Computed values

| Compound | Symmetry | System | Functional | Remark | Result | observed |
|---|---|---|---|---|---|---|
| Ti3Si2 | P4/mbm | - | DFT (LDA) | - | density of states within about 0.2 eV of the Fermi level 0.841 states/eV per atom | - |
| Ba3PdAs4 | Immm | - | DFT-r2SCAN | - | density of states within about 0.2 eV of the Fermi level 0.231 states/eV per atom | - |
| PtRhTi2Si2 | P-6m2 | - | DFT-PBEsol | - | density of states within about 0.2 eV of the Fermi level 0.636 states/eV per atom; shear modulus (Hill average) 62.16 GPa; Young's modulus (Hill average) 169.1 GPa; elastic constant C11 357.0 GPa; elastic constant C12 178.8 GPa; elastic constant C13 141.1 GPa | - |
| Mg2PtSi | P63/mmc | - | DFT-r2SCAN | - | density of states within about 0.2 eV of the Fermi level 0.225 states/eV per atom | - |
| InPt6Sc | P4/mmm | - | DFT-PBEsol | - | density of states within about 0.2 eV of the Fermi level 0.658 states/eV per atom; shear modulus (Hill average) 87.89 GPa; Young's modulus (Hill average) 233.6 GPa; elastic constant C11 315.2 GPa; elastic constant C12 184.5 GPa; elastic constant C13 185.4 GPa | - |
| beta-Nb2N | - | - | DFT-HSE06 | - | density of states within about 0.2 eV of the Fermi level 0.302 states/eV per atom | - |
| Al2Co3V | P4/mmm | - | PBEsol+SOC | - | density of states within about 0.2 eV of the Fermi level 0.755 states/eV per atom; largest spin moment on one atom 0.666 μB; largest orbital moment on one atom, in size 0.019 μB | - |
| ZnAgTi2 | I4/mmm | - | DFT (LDA) | - | density of states within about 0.2 eV of the Fermi level 1.170 states/eV per atom; mean Fermi velocity 3.641 10⁵ m/s | - |
| HfVSnS6 | R3 | - | rVV10 | - | density of states within about 0.2 eV of the Fermi level 0.344 states/eV per atom | - |
| A15 Fe | - | ε_biax = -1.2% in the (001) plane | DFT-r2SCAN | - | density of states within about 0.2 eV of the Fermi level 0.748 states/eV per atom; spin polarisation near the Fermi level -65.92 %; largest spin moment on one atom 2.803 μB; energy relative to the unstrained cell 4.334 meV/atom; mean in-plane stress, positive in tension -5.113 GPa | unstrained Fe (γ (fcc), Fm-3m): ordered moment 0.7 μB (for Fe, approximate, metastable γ-Fe at low temperature) |
| SnPd2Mg2 | Immm | using the Mg2Pd2Ga cell parameters | DFT-HSE06 | - | density of states within about 0.2 eV of the Fermi level 0.303 states/eV per atom | - |
| CoCuP | F-43m | - | r2SCAN+rVV10 | doubtful: a missing or small moment may come from starting with too little spin, or none | density of states within about 0.2 eV of the Fermi level 0.766 states/eV per atom; mean Fermi velocity 4.702 10⁵ m/s | - |